{"compound": "Ca2ZnSnO5", "space_group": "Cmc21", "method": "DFT (r2SCAN)", "cV(298 K) [kJ/(kg K)]": 0.522}
{"compound": "Mo1 O2 Rb2 S2", "space_group": "C2/c", "method": "r2SCAN+rVV10", "cV(298 K) [kJ/(kg K)]": 0.413}